DFT results

## Lu$_6$Al$_2$CO in P4/mmm, tetragonal, 1 + 1 superlattice
MS2 results
remark: doubtful: it includes the strain energy of another functional's geometry
ΔH$_f$: -0.94 eV/atom